[r²SCAN] lanthanum palladium arsenide (LaPd7As2) in I4/mmm, (100) surface plane, 8.3 Å film: near-Fermi-level density of states (DOS, window half-width ≈ 0.2 eV) = 0.415 states/eV per atom
[r²SCAN] ordered In0.2Al0.8As0.6Sb0.4 in C2, (100) surface plane, 14.1 Å film (remark: doubtful: this method may have relaxed the cell to another structure than the given one): ionization energy = 5.0 eV
[GGA-PBEsol] WC-type molybdenum monocarbide, substitutional hafnium on the molybdenum site (HfMo), 1 in 18: near-Fermi-level density of states (DOS, window half-width ≈ 0.4 eV) = 0.300 states/eV per atom
[HSE] gold nickel antimonide (AuNiSb) in F-43m, (110) surface plane, 10.6 Å film (remark: doubtful): near-Fermi-level density of states (DOS, window half-width ≈ 0.2 eV) = 0.456 states/eV per atom
[DFT-LDA] indium chromium aluminum oxide (In2CrAlO6) in R3: heat of formation = -2.3 eV per atom
[PET-OMat-S (machine-learned potential)] intermetallic CaLa3Rh4Sn8 in Cm: vt (polycrystal) = 1.810 km s⁻¹, elastic-constant Debye temperature TD = 210.4 K
[HSE] intermetallic CaAg3In in I4mm, (100) surface plane, 10.3 Å film: electron work function = 3.6 eV
[DFT-LDA] intermetallic MgCu5 in C2/m, (110) surface plane, 10.0 Å film: near-Fermi-level density of states (DOS, window half-width ≈ 0.2 eV) = 0.340 states/eV per atom
[r²SCAN] Sc4TaS2 in Cmcm: heat of formation = -1.0 eV per atom
[HSE] CrRh2Te4 in C2/m, (110) surface, 7.5 Å film: net magnetization = 0.6 μB per atom
[r²SCAN] ScCuSnS3 in Cmc21, (110) surface, 3.6 Å film: EA = 3.4 eV
[GGA-PBEsol] In2HfCl2Br4 in C2/m, (001) surface plane, 11.9 Å film: EA = 3.7 eV